With rVV10, we obtain for Sn2C3 (Imma) (remark: without LO-TO splitting) a highest Γ-point phonon frequency of 1019 1/cm.
Calculations on NpCuTe2 (P2_1/c) with PET-OMat-S (machine-learned potential) (remark: doubtful: it relaxed to a cell whose proportions differ from the given one's by over 8%; without LO-TO splitting) yield a highest Γ-point phonon frequency of 156 1/cm.
With DFT (PBEsol), we obtain for Zr2FeSi2 (C2/m) (remark: without LO-TO splitting) a highest Γ-point phonon frequency of 453 1/cm.
Calculations on NpFe2Si2 (I4/mmm) with MACE-MPA-0 (machine-learned potential) (remark: without LO-TO splitting) yield a highest Γ-point phonon frequency of 372 1/cm.
Calculations on Hg3Zn2Se5 (R3m) with PET-MAD-S 1.6 (machine-learned potential) (remark: without LO-TO splitting) yield a highest Γ-point phonon frequency of 222 1/cm.
Calculations on C2H5Cl (P2_1/c) (at 3 GPa) with rVV10 (remark: without LO-TO splitting) yield a highest Γ-point phonon frequency of 3117 1/cm.
Calculations on Y2Cu4Bi5 (I4/mmm) with DFT (PBEsol) (remark: without LO-TO splitting) yield a highest Γ-point phonon frequency of 169 1/cm.
Calculations on ordered Hg0.25Zn0.75S (P3m1) with r2SCAN meta-GGA (remark: without LO-TO splitting) yield a highest Γ-point phonon frequency of 340 1/cm.
With SevenNet-l3i5 (machine-learned potential), we obtain for SrLa2TaO6 (R-3) (remark: without LO-TO splitting) a highest Γ-point phonon frequency of 578 1/cm.
Calculations on Ni2AuIn2 (P3m1) with PET-OMat-S (machine-learned potential) (remark: without LO-TO splitting) yield a highest Γ-point phonon frequency of 222 1/cm.
Calculations on POBr3 (Aem2) with PET-OMat-S+D3(BJ) (machine-learned potential) (remark: without LO-TO splitting) yield a highest Γ-point phonon frequency of 1229 1/cm.
Calculations on Ta4ZnSnC2 (P-6m2) with PET-OMAD-S (machine-learned potential) (remark: without LO-TO splitting) yield a highest Γ-point phonon frequency of 670 1/cm.
Calculations on Co2Ga3 (P-4c2) with SevenNet-0 (machine-learned potential) (remark: without LO-TO splitting) yield a highest Γ-point phonon frequency of 301 1/cm.
With MACE-MPA-0 (machine-learned potential), we obtain for Zr2FeIr2CoAl2 (P-4m2) (remark: without LO-TO splitting) a highest Γ-point phonon frequency of 304 1/cm.
With PET-OMat-S (machine-learned potential), we obtain for Pt5NiSnSi2 (I-4m2) (remark: without LO-TO splitting) a highest Γ-point phonon frequency of 382 1/cm.
With PET-OMat-S (machine-learned potential), we obtain for CoAgSn2 (P-3m1) (remark: without LO-TO splitting) a highest Γ-point phonon frequency of 200 1/cm.